Relaxed structures from a DFT study of an ordered monolayer of the sulfonic acid C8H18O3S (R-SO3H → RSO3* + ½ H2, R = octyl) on bare Ni(111)

They can include metastable forms, forms that only their symmetry keeps from distorting, and reference structures, such as a clean host or a free molecule. Many lattices were held, and may come from another functional. Learned potentials proposed many of the starting structures, and made any amorphous part.

A slab (8 C, 17 H, 16 Ni, 3 O and 1 S atoms, net moment 10.8 μB), relaxed in rev-vdW-DF2 with the first 8 atoms held:
45
Lattice="-2.4503 4.244 0 -4.9006 0 0 0 0 36" pbc="T T F"
Ni -4.901 1.415 1
Ni -2.45 1.415 1
Ni -6.126 3.537 1
Ni -3.675 3.537 1
Ni -3.675 0.707 3.001
Ni -1.225 0.707 3.001
Ni -4.901 2.829 3.001
Ni -2.45 2.829 3.001
Ni -4.901 0.015 5.02
Ni -3.678 2.121 5.028
Ni -1.239 2.115 5.018
Ni -4.888 4.232 5.014
Ni -2.461 1.369 7.025
Ni -6.125 3.538 6.952
Ni -3.629 3.547 7.048
Ni -4.938 1.452 7.053
O -2.77 1.004 9.021
O -3.152 3.439 9.105
O -5.066 1.885 9.185
S -3.641 2.103 9.513
H -5.986 4.131 11.236
C -3.471 2.037 11.286
H -2.395 2.207 11.454
H -4.032 2.896 11.69
H -5.026 0.635 11.822
C -3.924 0.704 11.872
C -3.426 0.547 13.31
H -2.32 0.616 13.313
H -5.964 2.63 13.361
H -3.778 1.4 13.924
H -2.496 3.426 14.027
C -6.291 3.486 13.984
H -4.607 3.394 15.334
C -5.712 3.338 15.39
H -0.908 1.179 15.473
H -6.023 4.203 16.007
C -1.213 2.045 16.093
H -2.317 1.992 16.16
H -4.41 1.947 17.419
C -5.513 1.903 17.492
H -3.176 3.974 17.614
H -5.81 2.773 18.105
C -1.029 0.615 18.197
H -2.123 0.569 18.321
H -0.576 0.531 19.197

A slab (8 C, 17 H, 16 Ni, 3 O and 1 S atoms, net moment 10.8 μB), relaxed in rev-vdW-DF2 with the first 8 atoms held:
45
Lattice="-2.4503 4.244 0 -4.9006 0 0 0 0 36" pbc="T T F"
Ni -4.901 1.415 1
Ni -2.45 1.415 1
Ni -6.126 3.537 1
Ni -3.675 3.537 1
Ni -3.675 0.707 3.001
Ni -1.225 0.707 3.001
Ni -4.901 2.829 3.001
Ni -2.45 2.829 3.001
Ni -2.448 0.007 5.043
Ni -3.678 2.124 4.995
Ni -1.228 2.125 5.021
Ni -7.335 4.236 5.02
Ni -4.92 1.397 6.965
Ni -2.482 1.423 7.039
Ni -3.672 3.541 6.985
Ni -6.097 3.54 7.097
O -2.883 1.893 8.937
O -5.818 3.353 9.082
S -1.616 2.18 9.695
O -0.764 1.011 9.858
H -2.726 3.639 11.124
C -2.162 2.711 11.307
H -3.867 1.404 11.369
H -6.137 2.952 11.859
C -3.003 1.65 12.009
H -2.413 0.721 12.122
H -3.997 3.11 13.261
C -3.471 2.142 13.38
H -5.282 0.963 13.467
H -2.594 2.356 14.022
C -4.394 1.16 14.098
H -3.88 0.186 14.21
H -5.344 2.639 15.36
C -4.838 1.659 15.473
H -1.767 0.508 15.603
H -3.945 1.856 16.096
C -0.865 0.7 16.216
H -2.814 3.962 16.327
H -1.797 2.188 17.473
C -1.285 1.215 17.593
H -3.11 0.034 17.782
H -5.281 1.423 18.193
C -2.192 0.25 18.353
H -4.133 3.532 18.534
H -2.491 0.658 19.331

A slab (8 C, 17 H, 16 Ni, 3 O and 1 S atoms, net moment 10.3 μB), relaxed in rev-vdW-DF2 with the first 8 atoms held:
45
Lattice="-4.9006 0 0 0 -4.244 0 0 0 36" pbc="T T F"
Ni -2.45 -2.829 1
Ni 0 -2.829 1
Ni -3.675 -0.707 1
Ni -1.225 -0.707 1
Ni -3.675 -3.537 3.001
Ni -1.225 -3.537 3.001
Ni -2.45 -1.415 3.001
Ni 0 -1.415 3.001
Ni -0.015 -4.239 5.047
Ni -3.681 -2.132 5
Ni -1.214 -2.117 5.028
Ni -2.444 -0.011 5.01
Ni -2.445 -2.836 6.956
Ni -3.666 -0.712 6.962
Ni -4.875 -2.835 7.085
Ni -1.239 -0.709 7.111
O -4.618 -2.668 9.015
O -1.432 -0.898 9.06
S -0.455 -1.691 9.894
H -2.287 -3.057 10.431
O -4.44 -0.879 10.668
C -1.459 -2.638 11.027
H -0.799 -3.459 11.347
H -2.517 -0.936 11.825
C -1.946 -1.794 12.201
H -3.645 -3.093 12.53
H -1.077 -1.409 12.763
C -2.842 -2.62 13.127
H -2.257 -3.45 13.565
H -4.065 -0.975 13.801
C -3.465 -1.789 14.247
H -0.234 -3.116 14.613
H -2.662 -1.294 14.828
C -4.337 -2.611 15.195
H -3.729 -3.421 15.638
H -0.696 -0.988 15.873
C -0.074 -1.789 16.314
H -1.712 -3.142 16.697
H -4.179 -1.274 16.887
C -0.921 -2.624 17.273
H -0.292 -3.422 17.707
H -2.2 -1.011 18.007
C -1.56 -1.816 18.402
H -2.184 -2.454 19.049
H -0.792 -1.345 19.038

A slab (8 C, 17 H, 20 Ni, 3 O and 1 S atoms, net moment 12.9 μB), relaxed in rev-vdW-DF2 with the first 10 atoms held:
49
Lattice="-6.1257 2.122 0 0 -4.244 0 0 0 36" pbc="T T F"
Ni -2.45 -2.829 1
Ni 0 -2.829 1
Ni -3.675 -0.707 1
Ni -1.225 -0.707 1
Ni -4.901 1.415 1
Ni -1.225 -3.537 3.001
Ni -4.901 -1.415 3.001
Ni -2.45 -1.415 3.001
Ni 0 -1.415 3.001
Ni -3.675 0.707 3.001
Ni -3.673 -2.128 5.013
Ni -1.243 -2.117 5.034
Ni -4.904 -0.005 4.991
Ni -0.015 -0.006 5.015
Ni -2.442 0.008 5.053
Ni -6.119 -0.712 6.968
Ni -3.714 -0.71 6.976
Ni -4.914 1.409 6.978
Ni -2.485 -2.834 7.102
Ni -1.218 -0.707 7.096
O -2.717 -2.666 9.045
O -1.005 -0.894 9.031
S -1.941 -1.704 9.904
H -0.258 -3.288 10.258
O -2.804 -0.904 10.745
C -0.838 -2.646 10.94
H -5.409 0.961 11.126
H -1.504 -3.288 11.54
C -6.065 0.369 11.79
H -4.66 -1.227 12.139
H -0.553 -1.045 12.373
C -5.196 -0.469 12.73
H -3.615 0.995 12.76
H -5.84 -1.014 13.447
C -4.173 0.375 13.488
H -2.62 -1.11 13.593
H -4.693 1.086 14.158
C -3.183 -0.463 14.293
H -1.696 -3.145 14.459
H -3.732 -1.148 14.964
H -0.608 -1.08 15.096
C -2.204 0.37 15.119
C -1.157 -0.475 15.842
H -2.767 -3.27 15.856
H -5.748 -1.054 16.043
H -1.669 -1.202 16.497
C -0.161 -3.906 16.669
H -5.536 1.808 17.145
H -0.671 -3.343 17.467

A slab (8 C, 17 H, 20 Ni, 3 O and 1 S atoms, net moment 12.9 μB), relaxed in rev-vdW-DF2 with the first 10 atoms held:
49
Lattice="-6.1257 2.122 0 0 -4.244 0 0 0 36" pbc="T T F"
Ni -2.45 -2.829 1
Ni 0 -2.829 1
Ni -3.675 -0.707 1
Ni -1.225 -0.707 1
Ni -4.901 1.415 1
Ni -1.225 -3.537 3.001
Ni -4.901 -1.415 3.001
Ni -2.45 -1.415 3.001
Ni 0 -1.415 3.001
Ni -3.675 0.707 3.001
Ni -6.121 -2.113 5.023
Ni -3.687 -2.113 5.024
Ni -1.218 -2.129 5.005
Ni -4.904 -0.001 5.048
Ni -2.463 -0.007 5.004
Ni -2.441 -2.83 6.957
Ni -1.233 -0.706 6.962
Ni -4.911 1.435 7.028
Ni -0.048 -2.83 7.091
Ni -3.636 -0.712 7.081
O -4.892 1.43 8.993
O -3.614 -0.631 9.129
O -0.002 -2.741 9.405
S -4.844 0.077 9.586
H -3.078 -2.36 10.977
H -2.418 0.274 11.243
C -4.574 0.361 11.33
H -5.402 1.021 11.643
C -3.198 0.974 11.592
H -4.7 -0.614 11.832
H -1.457 -1.46 12.787
H -0.841 -3.098 13.036
C -2.996 -2.953 13.075
C -1.612 -2.381 13.382
H -3.771 -2.237 13.417
H -3.151 0.375 13.678
H -5.962 1.512 14.616
C -1.404 -2.082 14.867
H -5.373 -0.136 14.868
C -0.018 -1.534 15.201
H -2.173 -1.359 15.206
H -1.581 -3.004 15.454
H -4.347 -1.896 16.458
H -3.777 0.688 16.739
C -5.95 0.885 16.689
H -0.59 -0.508 17.016
C -4.556 1.419 17.015
H -0.015 -2.158 17.271
H -4.442 -2.604 18.088

A slab (8 C, 17 H, 20 Ni, 3 O and 1 S atoms, net moment 12.9 μB), relaxed in rev-vdW-DF2 with the first 10 atoms held:
49
Lattice="-6.1257 2.122 0 0 -4.244 0 0 0 36" pbc="T T F"
Ni -2.45 -2.829 1
Ni 0 -2.829 1
Ni -3.675 -0.707 1
Ni -1.225 -0.707 1
Ni -4.901 1.415 1
Ni -1.225 -3.537 3.001
Ni -4.901 -1.415 3.001
Ni -2.45 -1.415 3.001
Ni 0 -1.415 3.001
Ni -3.675 0.707 3.001
Ni -0.014 -4.234 5.044
Ni -3.681 -2.126 4.992
Ni -1.212 -2.116 5.049
Ni -4.919 -0.006 5.031
Ni -2.448 -0.006 5.002
Ni -2.482 -2.831 6.96
Ni -3.686 -0.711 6.98
Ni -4.889 1.416 6.986
Ni -1.248 -0.703 7.066
Ni -6.112 -0.703 7.16
O -1.541 -0.562 8.963
O -6.035 -0.861 9.142
H -2.584 -2.366 9.732
S -0.836 -3.872 9.929
C -2.184 -2.914 10.6
H -3.47 -0.423 10.665
O -0.173 -0.326 11.006
H -4.201 1.075 11.174
H -1.716 -2.188 11.285
C -3.274 0.485 11.262
H -4.602 -1.407 12.725
C -3.075 0.131 12.738
H -2.216 -0.552 12.878
H -5.199 0.205 13.095
H -2.828 -3.194 13.305
C -4.36 -0.49 13.295
H -5.916 1.95 14.678
C -4.336 -0.817 14.786
H -0.354 -2.78 15.028
H -3.526 -1.541 15.005
C -5.676 -1.384 15.264
H -4.093 0.095 15.365
H -1.219 -1.052 16.618
C -5.724 -1.718 16.754
H -4.932 -2.453 16.99
H -1.757 0.595 17.011
C -0.958 -0.144 17.188
H -5.483 -0.812 17.34
H -0.973 -0.404 18.258

A slab (8 C, 17 H, 24 Ni, 3 O and 1 S atoms, net moment 15.6 μB), relaxed in rev-vdW-DF2 with the first 12 atoms held:
53
Lattice="-1.2251 6.366 0 -4.9006 0 0 0 0 36" pbc="T T F"
Ni -4.901 1.415 1
Ni -2.45 1.415 1
Ni -3.675 3.537 1
Ni -1.225 3.537 1
Ni -4.901 5.659 1
Ni -2.45 5.659 1
Ni -3.675 0.707 3.001
Ni -1.225 0.707 3.001
Ni -4.901 2.829 3.001
Ni -2.45 2.829 3.001
Ni -3.675 4.951 3.001
Ni -1.225 4.951 3.001
Ni -0.011 0.003 5.045
Ni -3.684 2.108 5.025
Ni -1.22 2.113 5.023
Ni -4.904 4.241 4.996
Ni -2.451 4.251 5.027
Ni -3.672 6.358 5.013
Ni -2.458 1.417 6.974
Ni -3.677 3.529 6.984
Ni -1.227 3.532 6.99
Ni -4.905 5.635 6.968
Ni -4.891 1.426 7.118
Ni -2.463 5.636 7.103
O -2.68 5.79 9.031
O -4.979 1.488 9.072
H -4.881 5.462 9.626
S -0.668 0.376 9.906
C -5.419 5.819 10.523
H -1.492 3.921 10.933
H -3.55 0.203 11.011
O -1.466 0.881 10.998
H -3.933 3.607 11.095
C -5.777 4.672 11.457
C -4.479 4.034 11.961
H -1.468 5.053 12.307
H -3.828 4.827 12.375
H -2.791 2.04 12.562
H -0.439 2.16 12.587
C -4.691 2.944 13.007
C -3.37 2.327 13.457
H -1.66 0.183 13.797
H -4.157 0.349 13.843
H -5.235 3.362 13.876
H -2.761 3.09 13.979
C -3.526 1.101 14.356
C -2.189 0.464 14.727
H -1.551 1.22 15.218
H -4.184 4.836 15.16
H -4.074 1.376 15.278
C -3.555 5.609 15.633
H -2.577 5.152 15.856
H -4.027 5.879 16.592

A slab (8 C, 17 H, 24 Ni, 3 O and 1 S atoms, net moment 15.7 μB), relaxed in rev-vdW-DF2 with the first 12 atoms held:
53
Lattice="-1.2251 6.366 0 -4.9006 0 0 0 0 36" pbc="T T F"
Ni -4.901 1.415 1
Ni -2.45 1.415 1
Ni -3.675 3.537 1
Ni -1.225 3.537 1
Ni -4.901 5.659 1
Ni -2.45 5.659 1
Ni -3.675 0.707 3.001
Ni -1.225 0.707 3.001
Ni -4.901 2.829 3.001
Ni -2.45 2.829 3.001
Ni -3.675 4.951 3.001
Ni -1.225 4.951 3.001
Ni -4.9 0.004 5.006
Ni -2.45 0.01 5.013
Ni -1.223 2.103 5.037
Ni -4.894 4.232 5.009
Ni -2.46 4.23 5.012
Ni -3.673 2.117 5.062
Ni -1.225 3.546 6.965
Ni -4.907 5.646 6.966
Ni -2.443 5.639 6.969
Ni -4.911 1.381 7.078
Ni -2.427 1.387 7.095
Ni -3.678 3.572 7.095
O -4.856 1.325 9.127
O -2.424 1.466 9.187
O -3.756 3.552 9.161
S -3.69 2.12 9.572
C -3.781 2.172 11.349
H -3.145 6.269 11.321
H -4.392 0.104 11.467
H -4.728 2.707 11.534
H -2.949 2.82 11.668
C -3.761 0.809 12.035
C -2.375 0.212 12.279
H -1.717 0.991 12.709
H -1.828 4.433 12.707
H -4.348 4.625 12.814
H -4.258 0.943 13.014
C -3.688 5.397 13.248
C -2.349 4.772 13.625
H -0.62 2.658 14.049
H -1.697 5.546 14.068
H -3.136 2.826 14.184
H -4.195 5.732 14.175
C -2.474 3.606 14.607
C -1.132 2.979 14.976
H -5.382 3.751 15.424
H -1.882 0.997 15.498
H -2.977 3.958 15.529
C -1.253 1.793 15.931
H -0.267 1.356 16.161
H -1.714 2.097 16.885

A slab (8 C, 17 H, 24 Ni, 3 O and 1 S atoms, net moment 15 μB), relaxed in rev-vdW-DF2 with the first 12 atoms held:
53
Lattice="-7.3508 0 0 0 -4.244 0 0 0 36" pbc="T T F"
Ni -4.901 -2.829 1
Ni -2.45 -2.829 1
Ni 0 -2.829 1
Ni -6.126 -0.707 1
Ni -3.675 -0.707 1
Ni -1.225 -0.707 1
Ni -6.126 -3.537 3.001
Ni -3.675 -3.537 3.001
Ni -1.225 -3.537 3.001
Ni -4.901 -1.415 3.001
Ni -2.45 -1.415 3.001
Ni 0 -1.415 3.001
Ni -2.465 -4.238 5.036
Ni -0.002 -4.24 4.999
Ni -6.122 -2.118 5.003
Ni -1.237 -2.124 5.016
Ni -4.89 -0.001 5.024
Ni -3.663 -2.109 5.06
Ni -7.336 -2.826 6.997
Ni -4.936 -2.824 6.991
Ni -6.149 -0.707 7.003
Ni -1.201 -0.704 6.972
Ni -2.432 -2.823 7.083
Ni -3.707 -0.705 7.127
O -2.2 -2.976 9.002
O -3.881 -0.524 9.087
S -3.039 -3.842 9.922
H -1.299 -1.137 10.014
C -1.817 -0.56 10.796
H -0.399 -3.181 10.931
O -3.816 -3.085 10.875
H -2.388 -1.263 11.423
H -6.539 -1.056 11.394
C -0.851 -3.936 11.597
C -7.085 -0.542 12.21
H -1.398 -3.396 12.389
H -5.674 -3.171 12.384
H -4.467 -1.106 12.735
H -0.171 -1.336 12.842
C -6.089 -3.964 13.025
H -3.502 -3.204 13.63
C -4.941 -0.563 13.575
H -6.613 -3.462 13.859
H -2.25 -1.113 13.946
C -3.878 -3.991 14.308
H -5.341 -1.34 14.253
C -2.708 -0.592 14.809
H -1.234 -3.228 14.92
H -4.341 -3.463 15.165
C -1.635 -4.038 15.549
H -3.09 -1.39 15.468
H -0.79 -0.435 15.849
H -2.044 -3.573 16.462
